First-principles data

The reaction Si-CH3 + CH3OH → Si-OCH3 + CH4 of one molecule with one Si-CH3 bond in hydrogenated amorphous silicon carbonitride (SiCN:H) with 39% H (modelled as Si36N22C28H54) (at one 1.86 Å bond picked for a low product, with the attacked Si bonded to 1 H, 2 N and 1 C, and the leaving C to 3 H and 1 Si at angles of 105°, 107° and 120° to the bond) was studied in r2SCAN+rVV10 (remark: not checked against measurements; the glass is a bond-switching model), where its energy of the unreacted molecule adjacent to the bond vs. the isolated molecule and guest-free glass equals -0.41 eV.
The reaction Si-CH3 + HBr → Si-Br + CH4 of one molecule with one Si-CH3 bond in methyl-terminated OSG (SiCOH) with Me/Si ≈ 0.67 (Si<sub>27</sub>C<sub>18</sub>O<sub>45</sub>H<sub>54</sub> cell) (for one representative 1.85 Å Si–C bond, attacked Si coordinated by 3 O and 1 C, leaving C by 3 H and 1 Si, at 108°, 112° and 113° to the breaking bond) was studied in r2SCAN+rVV10 (remark: not checked against measurements; the glass is a bond-switching model), where its energy of the unreacted molecule adjacent to the bond vs. the isolated molecule and guest-free glass equals -0.35 eV.